Rh(111) [Fm-3m] covered by HoTl(111) [Pm-3m] was studied in r²SCAN+rVV10, where its work of separation (WoS) equals 3.87 J m⁻², its shortest nearest-neighbor distance across the interface equals 2.60 Å and its contact potential difference Φ(film) − Φ(substrate) equals -2.20 eV.
Within r²SCAN+rVV10, Cs2PtCl6(100) [Fm-3m] covered by YGe(001) [Cmcm] (remark: this method failed a lab check: work of separation) is found to have a work of separation (WoS) of 0.44 J m⁻².
IrGe4(10-11) [P3121] covered by Pr(0001) [P63/mmc] was studied in r²SCAN+rVV10, where its work of separation (WoS) equals 3.02 J m⁻², its shortest nearest-neighbor distance across the interface equals 2.86 Å and its contact potential difference Φ(film) − Φ(substrate) equals -1.25 eV.
P63/m Si3N4(11-20) on P3121 BaZnO2(10-10) was studied in r²SCAN+rVV10, where its work of separation (WoS) equals 2.55 J m⁻², its shortest nearest-neighbor distance across the interface equals 1.58 Å and its interfacial dipole equals 5.82 eV.
Within r²SCAN+rVV10, CuCl(110) [F-43m] covered by CuGaSe2(110) [I-42d] is found to have an interfacial separation energy per unit area of 0.62 J m⁻², a distance between the closest film and substrate atoms of 2.28 Å and an interfacial dipole of 0.21 eV.
SnF4(001) [I4/mmm] covered by HfO2(001) [P42/nmc] was studied in r²SCAN+rVV10, where its work of separation (WoS) equals 1.18 J m⁻², its shortest nearest-neighbor distance across the interface equals 2.02 Å and its interfacial dipole equals -1.77 eV.
Within r²SCAN+rVV10, Ru(0001) [P63/mmc] covered by TaSi2(0001) [P6422] is found to have a work of separation (WoS) of 5.61 J m⁻², a shortest nearest-neighbor distance across the interface of 2.49 Å and a contact potential difference Φ(film) − Φ(substrate) of -1.00 eV.
Mg4Ta2O9(0001) [P-3c1] covered by RuP2(010) [Pnnm] was studied in r²SCAN+rVV10, where its work of separation (WoS) equals 0.50 J m⁻², its shortest nearest-neighbor distance across the interface equals 2.73 Å and its interfacial dipole equals 0.19 eV.
Within r²SCAN+rVV10, P6322 Ni3N(10-11) on P3121 Se(10-10) (remark: this method failed a lab check: work of separation) is found to have a work of separation (WoS) of 2.82 J m⁻².
Within r²SCAN+rVV10, GaP(110) [F-43m] covered by RuTe2(110) [Pa-3] is found to have a work of separation (WoS) of 1.14 J m⁻², a shortest nearest-neighbor distance across the interface of 2.47 Å and an interfacial dipole of -0.46 eV.
Zr-terminated CaZrO3(010) (orthorhombic perovskite structure) covered by Cr(110) was studied in r²SCAN+rVV10 (remark: this method failed a lab check: a work of adhesion's change between two substrates), where its interfacial cleavage energy equals 1.96 J m⁻², its work of adhesion (capped at twice the metal surface energy) equals 1.96 J m⁻² and its equilibrium wetting angle θeq equals 112 °.
Within r²SCAN+rVV10, Pt2Si(100) (ThH2 structure) covered by Ca(001) (remark: this method failed its lab check) is found to have an interfacial cleavage energy of 2.84 J m⁻², a work of adhesion (capped at twice the metal surface energy) of 1.10 J m⁻² and an equilibrium wetting angle θeq of 0 °.
PtSi(101) [Pnma] covered by MnPd(110) [P4/mmm] was studied in r²SCAN+rVV10, where its work of separation (WoS) equals 3.29 J m⁻², its shortest nearest-neighbor distance across the interface equals 2.49 Å and its contact potential difference Φ(film) − Φ(substrate) equals -0.96 eV.
Within r²SCAN+rVV10, Al-terminated V2AlC(0001) (211 MAX structure) covered by Y(0001) (remark: this method failed its lab check) is found to have an interfacial cleavage energy of 2.75 J m⁻², a work of adhesion (capped at twice the metal surface energy) of 2.42 J m⁻² and an equilibrium wetting angle θeq of 0 °.
GaGeTe(0001) [R-3m] covered by SrTiO3(110) [Pm-3m] was studied in r²SCAN+rVV10, where its work of separation (WoS) equals 0.28 J m⁻², its shortest nearest-neighbor distance across the interface equals 3.03 Å and its interfacial dipole equals 0.12 eV.
Within r²SCAN+rVV10, RbNdS2(10-11) [R-3m] covered by MgGeN2(100) [Pna21] is found to have a work of separation (WoS) of 1.06 J m⁻², a shortest nearest-neighbor distance across the interface of 2.30 Å and an interfacial dipole of 0.70 eV.
Pm-3m SrTiO3(110) on Fdd2 Sr3P4(010) was studied in r²SCAN+rVV10, where its work of separation (WoS) equals 0.86 J m⁻², its shortest nearest-neighbor distance across the interface equals 2.33 Å and its interfacial dipole equals 0.80 eV.
YF3(001) (β-YF3 structure) covered by Na(110) was studied in r²SCAN+rVV10 (remark: this method failed a lab check: a work of adhesion's change between two substrates), where its interfacial cleavage energy equals 0.55 J m⁻², its work of adhesion (capped at twice the metal surface energy) equals 0.53 J m⁻² and its equilibrium wetting angle θeq equals 0 °.
Within r²SCAN+rVV10, V-terminated VB2(0001) (aluminium diboride structure) covered by Au(001) is found to have an interfacial cleavage energy of 4.00 J m⁻², a work of adhesion (capped at twice the metal surface energy) of 2.79 J m⁻², an equilibrium wetting angle θeq of 0 ° and a separation between the metal and substrate slabs of 2.08 Å.
Fm-3m NbN(100) on C2/m TaSb2(001) was studied in r²SCAN+rVV10, where its work of separation (WoS) equals 2.24 J m⁻², its shortest nearest-neighbor distance across the interface equals 2.01 Å and its contact potential difference Φ(film) − Φ(substrate) equals -0.53 eV.
Within r²SCAN+rVV10, MgGa2O4(001) (spinel structure) covered by In(101) (remark: this method failed a lab check: a work of adhesion's change between two substrates) is found to have an interfacial cleavage energy of 0.49 J m⁻², a work of adhesion (capped at twice the metal surface energy) of 0.49 J m⁻² and an equilibrium wetting angle θeq of 93 °.
Within r²SCAN+rVV10, La2O3(0001) [P-3m1] covered by GeS2(001) [P21/c] is found to have a work of separation (WoS) of 0.44 J m⁻², a shortest nearest-neighbor distance across the interface of 1.86 Å and an interfacial dipole of 0.44 eV.
Sr3P2O8(0001) [R-3m] covered by B13C2(0001) [R-3m] was studied in r²SCAN+rVV10 (remark: this method failed a lab check: work of separation), where its work of separation (WoS) equals 1.46 J m⁻².
Within r²SCAN+rVV10, RuAl2(001) [Fddd] covered by RbYS2(0001) [R-3m] is found to have a work of separation (WoS) of 0.34 J m⁻², a shortest nearest-neighbor distance across the interface of 3.58 Å and an interfacial dipole of -2.76 eV.